compound & space group & functional & result \\
\hline
MgNbIrZn & F-43m & DFT-r2SCAN & electron band mass 0.39 m_e \\
TlInW2O8 & No. 15 & DFT-r2SCAN & nearest-neighbour bond length d(W–O) 1.79 angstrom; nearest-neighbour bond length d(In–O) 2.17 angstrom; nearest-neighbour bond length d(Tl–O) 2.76 angstrom \\